Computed values

Calculations on ScY2Si2 (space group Immm) with r2SCAN meta-GGA yield a Bader volume averaged over Y sites of 17.9 Å3, a Bader volume averaged over Sc sites of 16.2 Å3 and a Bader volume averaged over Si sites of 30.1 Å3.
With r2SCAN meta-GGA, we obtain for Ru6Zr5Y (space group Cmmm) an electron occupation of the 4d subshell per yttrium atom of 2.2, a mean energy of the filled yttrium 4d states measured from the Fermi level of -2.55 eV, an electron occupation of the 4d subshell per zirconium atom of 2.9, a mean energy of the filled zirconium 4d states measured from the Fermi level of -2.72 eV, an electron occupation of the 4d subshell per ruthenium atom of 7.4 and a mean energy of the filled ruthenium 4d states measured from the Fermi level of -2.48 eV.